Computed values

Calculations on the neutral point defect v_Ba in Ba2FeO6Ta [P4/mmm] (30-atom host supercell) with PBE (remark: not the ground state) yield a mean outward shift of the defect site's first shell of neighbours of 0.016 Å and a largest shift of a host atom of 0.287 Å.

Calculations on SeTeZr [P3m1] with LDA yield a volume of 26.3 Å³/atom.

With PBEsol, we obtain for CdHgS2 (11-20) [R3m] (4.1 Å thick film) a surface energy of 0.28 J/m2.

Calculations on SeSn3Te2 (0 1 0) [C2/m] (19.7 Å thick film) with TPSS (remark: doubtful: it includes the strain energy of another functional's geometry) yield a surface energy of 0.28 J/m2.

With HSE06@PBE, we obtain for cubic LaAlO3 [Pm-3m] a calculated band gap of 5.16 eV. In the lab, LaAlO3 (amorphous) shows a band gap of 5.6 eV.

Calculations on the neutral point defect v_O (4-fold site) in m-O2Zr (O-rich case, periodic cell with 24 atoms) with PBE yield a formation energy of 5.95 eV.

With rSCAN, we obtain for Fe3Ge2Mo2W [Pmm2] (remark: doubtful: it includes the strain energy of another functional's geometry) a formation energy of 0.12 eV/atom.

With TPSS, we obtain for a thin film exposing the (110) face of O2Sn (around 7 Å in thickness) an ionization potential of 6.81 eV.

With r2SCAN, we obtain for the point defect Sb_Ge in CGePbSi [P3m1] (with 25% antimony) a density of states within about 0.4 eV of the Fermi level of 0.217 states/eV per atom.

With PBEsol, we obtain for CdO4SnZn [Imma] a volume of 12.8 Å³/atom.

Calculations on Co2NbS2Sb (1 0 0) [Pmn21] (5.4 Å thick film) with PBEsol yield an electron affinity of 4.44 eV.

With AM05, we obtain for a neutral P vacancy (site 3 of 4) in B2Al3P4As [R3m] (40-atom cell) (remark: doubtful: the moment doesn't fit the electron count, so bands are partly filled on this k-mesh) a net spin moment of the cell of 0.778 μB and a largest spin moment on one atom of 0.152 μB.

With PBEsol, we obtain for AsLaO3 (0 0 1) [P21/m] (12.1 Å thick film) an electron affinity of 2.46 eV.

With PBE, we obtain for PdSiW (0 0 1) [Pnma] (3.7 Å thick film) a density of states within about 0.2 eV of the Fermi level of 0.611 states/eV per atom.

Calculations on Ge4Li4Nb3O20Ta [Pm] with PBEsol (remark: doubtful: it includes the strain energy of another functional's geometry) yield an energy of mixing from LiGeNbO5 and LiGeTaO5 in the Pnma structure of 0.432 meV/atom.

Calculations on AlGaPSb (11-20) [P3m1] (4.1 Å thick film) with PBEsol yield a surface energy of 0.46 J/m2.